Simulation summary

formula & symmetry & system & method & remark & result \\
\hline
C1 Si1 & P63mc, hexagonal & Sb_Si substitutional defect at a (0001) double Shockley SF (DSSF) with (6,2) stacking, 4H structure, stacking in Zhdanov notation toward the Si-polar face, net charge +1, ΔE = E(site) − E(bulk h site on the polar fault's lower-energy side) & HSE06 on r²SCAN geometries (VASP) & not checked against measurements; uncertain by about 0.01 eV from the potential step across the fault & relative energy of the site in a cubic-stacked layer 0.9 Å from the fault centre towards the anion-terminated face 0.117 eV; segregation energy in a cubic-stacked layer 1.6 Å from the fault centre towards the cation face 0.184 eV; relative energy of the site in a cubic-stacked layer 3.5 Å from the fault centre towards the anion-terminated face 0.048 eV \\
As1 Ga1 & F-43m, cubic & substitutional Mg on the Ga site at the (111) intrinsic stacking fault, charge state -1, relative to its bulk site on the lower-energy side of the polar fault & r²SCAN (VASP) & not checked against measurements; uncertain by about 0.005 eV from the potential step across the fault & segregation energy in a hexagonally stacked layer 0.4 Å from the fault centre towards the cation face -0.042 eV; relative defect energy ΔE at a hexagonal (h) site 2.9 Å from the fault mid-plane towards the anion-polar face -0.027 eV; segregation energy in a cubic-stacked layer 3.7 Å from the fault centre towards the cation face -0.013 eV; segregation energy in a cubic-stacked layer 10.2 Å from the fault centre towards the cation face 0.001 eV \\